Calculated properties

Crystal & Space group & Case & Theory & Remark & Result & measured \\
\hline
CuAl3 & P4/mmm & neutral Al vacancy (next to 8 Al and 4 Cu), 32-atom cell, Cu-rich & PET-OMAD-S (machine-learned potential) & - & energy of formation 0.78 eV & - \\
galena (lead sulphide) & - & - & r²SCAN+rVV10 & - & theoretical min. direct gap 0.585 eV & smallest direct gap 0.41 eV (rocksalt, 300 K) \\
Cu$_{3}$Ni$_{2}$ & #12 & - & EAM (force field) & - & min. optical phonon freq. at Γ (imag. as negative) 130.0 cm⁻¹ & - \\
Si3C & Pmn21 & - & r²SCAN & - & DOS within ~0.2 eV of E$_{F}$ 0.090 states/eV per atom & - \\
Hg$_{3}$SeTe$_{2}$ & #156 & selenium-site arsenic ($\mathrm{As_{Se}}$), on 1 of 4 sublattice sites & PET-OMat-S (machine-learned potential) & - & substitutional energy 0.88 eV & - \\
Al$_{5}$GaPAs$_{5}$ & #156 & neutral antisite phosphorus on the aluminum sublattice ($\mathrm{P_{Al}}$) (site 2 of 5), calculated in a cell of 36 atoms & DFT-LDA & - & DOS within ~0.4 eV of E$_{F}$ 0.303 states/eV per atom & - \\
tantalum mononitride & - & (10$\bar{1}$0) thin film, thickness ~7 Å, V replacing the outermost Ta atoms & revPBE & - & vacuum work function 3.73 eV & - \\
yttrium sesquiselenide & - & neutral selenium vacancy defect ($\mathrm{Vac_{Se}}$) (6-fold site) in a sheet, calculated in a cell of 35 atoms & GGA-PBE & - & electron affinity χ 4.54 eV & - \\
strontium hydride fluoride & #216 & - & PET-MAD-S 1.6 (machine-learned potential) & - & highest zone-center phonon frequency of the computed cell 958.8 cm⁻¹; mixing enthalpy with respect to Fm$\bar{3}$m SrF$_{2}$ and Fm$\bar{3}$m SrH$_{2}$ 1.812 meV per atom & - \\
CoRu & - & (001) film, about 12 Å thick, with Mn for the outermost Ru & r²SCAN & doubtful & vacuum work function 4.50 eV & - \\
stannous oxide & #57 & two-dimensional (2D) nanosheet, 2 layers thick & vdW-DF-cx & - & electron affinity χ 2.96 eV & SnO (P4/nmm): electron affinity 3.8 eV (printed film about 4 nm thick, UPS) \\
HfWO4 & Pmn21 & (010) surface, 9.8 Å film & GGA-PBE & - & vacuum work function 5.09 eV & - \\
NiCo$_{2}$Si$_{6}$ & #12 & neutral interstitial hydrogen atom ($\mathrm{H_{i}}$), calculated in a cell of 36 atoms & GGA-PBE & - & maximum host-atom displacement 0.111 Å & - \\
SnSi$_{3}$O$_{8}$ & #65 & neutral silicon vacancy defect ($\mathrm{Vac_{Si}}$) (site 1 of 2), vs. pure elements, 24 atoms/cell & GGA-PBEsol & - & energy of formation 13.45 eV & - \\
Co$_{3}$Fe$_{2}$ & #139 & (001) face, 7.1 Å thin film & GGA-PBE & - & spin polarisation in the vicinity of the Fermi level -58.01 %; maximum local spin moment 2.636 μ_B & - \\
GeBiSbTe4 & R3m & - & DFT-LDA & doubtful: it includes the strain energy of another functional's geometry & formation energy per atom -0.13 eV per atom & - \\
Ag$_{2}$BrI & #12 & (100) face, 19.2 Å thin film & GGA-PBE & doubtful: the cells may differ in a second way, such as a distortion that only some of them made, so their differences needn't come from the stated change & electron affinity χ 4.31 eV & - \\
1T-platinum ditelluride & - & neutral antisite tellurium on the platinum sublattice ($\mathrm{Te_{Pt}}$), calculated in a cell of 27 atoms & r²SCAN+D3(BJ) & - & DOS within ~0.4 eV of E$_{F}$ 0.399 states/eV per atom & - \\
VTiO$_{4}$ & #4 & - & GGA-PBEsol & - & magnetic moment 0.16 μB per atom & - \\
AuScGe & #129 & (100) face, 7.1 Å thin film & PET-OMAD-S (machine-learned potential) & - & E$_{surf}$ 0.91 J/m2 & - \\
MoGeSi & #107 & neutral silicon vacancy defect ($\mathrm{Vac_{Si}}$), vs. pure elements, 27 atoms/cell & PET-OMAD-S (machine-learned potential) & - & energy of formation 1.82 eV & - \\
GeSi5 & Imm2 & (010) surface, 11.6 Å film, hydrogen-capped & GGA-PBEsol & - & valence band maximum below the vacuum level 4.55 eV & - \\
PdNiSi2 & Pmc21 & (010) surface, 5.8 Å film & GGA-PBEsol & - & DOS within ~0.2 eV of E$_{F}$ 0.570 states/eV per atom & - \\
HfGeO4 & I41/a & (001) surface, 10.6 Å film & GGA-PBE & - & valence band maximum below the vacuum level 7.51 eV & - \\